DFT results

formula; system; theory; remark; result
aqueous reaction SiF3-NHSiH3 + OH⁻ (Si–N scission, SiN_x cluster model); explicit solvation by 4 further H2O, 1 mol dm⁻³ etchant, by an associative mechanism; r²SCAN-D4/SMD//B3LYP-D4; "this method missed its lab check; the vibrations don't confirm a saddle"; relative Gibbs energy of TS1 (Si-O bond forming and H transfer, 25 °C, separated reactants taken as zero) 20.5 kJ/mol
wet-etch step in which H2O2, its O-O bond intact, cleaves the Ge-O bond of Ge(OH)3-OH in water; explicit solvation by 3 further H2O, 1 mol dm⁻³ etchant, by an associative mechanism; r²SCAN-D4/SMD//B3LYP-D4; "this method missed its lab check; in ωB97M-V/SMD it lies below a neighboring minimum, so is no barrier from that side"; relative Gibbs energy of TS1 (Ge-O bond forming and H transfer, 25 °C, separated reactants taken as zero) 31.0 kJ/mol
wet-etch step in which aqueous OH⁻ breaks the Si-O bond of the SiO2 cluster model SiF3-OSiH3; no additional explicit H2O molecules, 1 mol/L etchant, associative route; ωB97M-V/C-PCM//B3LYP-D4; "this method missed its lab check; no saddle was found, so a constrained structure stands in for it; with so few waters the separated reactants lie too high, so the etchant seems too reactive"; first transition-state free energy referenced to the reactants at infinite separation (silicon–oxygen bond formation, 25 °C) 17.0 kJ/mol